Calculated properties

Crystal  Symmetry  Case  Theory  Remark  Result
YNi  Cmcm  hydrogen in an interstitial position  r2SCAN  -  binding energy of one added H atom 0.54 eV; volume that one added H atom takes up 2.8 Å³; change of the cell's net moment with one H atom added 0.00 μB
HfRuIrIn  P42/mmc  hydrogen in an interstitial position  r2SCAN  -  binding energy of one added H atom -0.32 eV; volume that one added H atom takes up 3.0 Å³; change of the cell's net moment with one H atom added 0.00 μB
Mn9Fe11Ge12  C2/m  hydrogen in an interstitial position  r2SCAN  -  binding energy of one added H atom -0.46 eV; volume that one added H atom takes up 2.7 Å³; change of the cell's net moment with one H atom added 0.06 μB; net moment lost on adding one H atom -0.06 μB
Lu4Co7Ga  P-3m1  hydrogen in an interstitial position  r2SCAN  -  binding energy of one added H atom 0.18 eV; volume that one added H atom takes up 2.9 Å³; change of the cell's net moment with one H atom added -0.23 μB; net moment lost on adding one H atom 0.23 μB
Sm3Y2Pt2Pb  I-42m  hydrogen in an interstitial position  r2SCAN  4f moments left out  binding energy of one added H atom 1.20 eV; volume that one added H atom takes up 0.0 Å³; change of the cell's net moment with one H atom added 0.00 μB
CaLa8Pd6  R-3  hydrogen in an interstitial position  r2SCAN  -  binding energy of one added H atom 0.92 eV; volume that one added H atom takes up -2.3 Å³; change of the cell's net moment with one H atom added 0.00 μB
stillwellite-type SrBPO5  -  hydrogen in an interstitial position  r2SCAN  -  binding energy of one added H atom -2.78 eV; volume that one added H atom takes up 6.7 Å³; change of the cell's net moment with one H atom added 1 μB
Ni2ZnSi  Fm-3m  hydrogen in an interstitial position  r2SCAN  -  binding energy of one added H atom -1.08 eV; volume that one added H atom takes up 11.3 Å³; change of the cell's net moment with one H atom added 0.00 μB
Ba3Pd7B2  R-3m  hydrogen in an interstitial position  r2SCAN  in a cell of 12 atoms  binding energy of one added H atom 0.17 eV; volume that one added H atom takes up 6.4 Å³
Y2NiZn  Amm2  hydrogen in an interstitial position  r2SCAN  -  binding energy of one added H atom 0.75 eV; volume that one added H atom takes up 3.1 Å³; change of the cell's net moment with one H atom added 0.00 μB
Pt2Sb3Te  Pm  interstitial H  r2SCAN+rVV10  -  binding energy of one added H atom -0.95 eV; volume that one added H atom takes up 8.4 Å³; change of the cell's net moment with one H atom added 0.00 μB
GaAlP2  I-42d  hydrogen in an interstitial position  r2SCAN+rVV10  may include the filling of a band  binding energy of one added H atom -2.01 eV
Ti2CoNiSb2  P-4m2  hydrogen in an interstitial position  r2SCAN  in a cell of 12 atoms  binding energy of one added H atom -0.72 eV; volume that one added H atom takes up 2.4 Å³
chalcopyrite CuInTe2  -  hydrogen in an interstitial position  r2SCAN+rVV10  in a cell of 8 atoms  binding energy of one added H atom -1.33 eV; volume that one added H atom takes up -1.6 Å³
W3Mo3Ge2Si10  P4mm  hydrogen in an interstitial position  r2SCAN  -  binding energy of one added H atom -1.31 eV; volume that one added H atom takes up 3.2 Å³; change of the cell's net moment with one H atom added 0.00 μB
Ru4AlSi3  P4/mmm  hydrogen in an interstitial position  r2SCAN  -  binding energy of one added H atom -1.16 eV; volume that one added H atom takes up 4.2 Å³; change of the cell's net moment with one H atom added 0.00 μB
Zn2SnGeP4  I-4  hydrogen in an interstitial position  r2SCAN  may include the filling of a band  binding energy of one added H atom -1.67 eV
ScHfP2  I41/amd  hydrogen in an interstitial position  r2SCAN+rVV10  -  binding energy of one added H atom -1.23 eV; volume that one added H atom takes up 3.4 Å³; change of the cell's net moment with one H atom added 0.00 μB
LuScPd  I41/amd  hydrogen in an interstitial position  BEEF-vdW  -  binding energy of one added H atom 0.61 eV; volume that one added H atom takes up 0.2 Å³; change of the cell's net moment with one H atom added 0.00 μB
La12TiPd12Sn11  Amm2  hydrogen in an interstitial position  r2SCAN  -  binding energy of one added H atom 0.94 eV; volume that one added H atom takes up 1.9 Å³; change of the cell's net moment with one H atom added 0.84 μB
AlB2-type TiB2  P6/mmm  interstitial H  revTPSS  in a cell of 18 atoms  binding energy of one added H atom -1.61 eV; volume that one added H atom takes up 2.0 Å³
HfAs2  Pnnm  hydrogen in an interstitial position  r2SCAN  in a cell of 48 atoms  binding energy of one added H atom -0.79 eV; volume that one added H atom takes up 2.6 Å³
half-Heusler HfCoSb  -  hydrogen in an interstitial position  r2SCAN+rVV10  -  binding energy of one added H atom -1.27 eV; volume that one added H atom takes up 3.6 Å³; change of the cell's net moment with one H atom added 0.89 μB
LiBeSnPN4  Pc  hydrogen in an interstitial position  r2SCAN  -  binding energy of one added H atom -1.98 eV; volume that one added H atom takes up 8.0 Å³; change of the cell's net moment with one H atom added 1 μB
Na3Pt4Ge4  I-43m  interstitial H  r2SCAN  in a cell of 11 atoms  binding energy of one added H atom -0.51 eV; volume that one added H atom takes up 3.4 Å³
Lu15In4ZrN20  R3m  hydrogen in an interstitial position  r2SCAN  -  binding energy of one added H atom -1.18 eV; volume that one added H atom takes up 4.2 Å³; change of the cell's net moment with one H atom added 0.00 μB
Pd15ZnBi4  P4/mmm  hydrogen in an interstitial position  r2SCAN  -  binding energy of one added H atom 0.01 eV; volume that one added H atom takes up 2.2 Å³; change of the cell's net moment with one H atom added 0.00 μB
AlBO3  Pnma  hydrogen in an interstitial position  r2SCAN  -  binding energy of one added H atom -2.78 eV; volume that one added H atom takes up 1.7 Å³; change of the cell's net moment with one H atom added 1 μB
GaAl2P3  Cc  hydrogen in an interstitial position  r2SCAN  may include the filling of a band  binding energy of one added H atom -2.08 eV
Mo3ReSi8  P4/mmm  interstitial H  r2SCAN  -  binding energy of one added H atom -1.78 eV; volume that one added H atom takes up 3.8 Å³; change of the cell's net moment with one H atom added 0.00 μB
CdAl2SnAs4  I-4  hydrogen in an interstitial position  r2SCAN+rVV10  may include the filling of a band  binding energy of one added H atom -1.43 eV
Zr3Ir3GaSi2  P-62m  hydrogen in an interstitial position  PBEsol  -  binding energy of one added H atom -0.19 eV; volume that one added H atom takes up 1.5 Å³; change of the cell's net moment with one H atom added 0.00 μB